Calculated properties

* Si: the Si(001) surface with 1 Cl, 1 P, 1 Si and 2 H added, structure 5687a9: PBEsol relative energy (starting structure = 0) -0.11 eV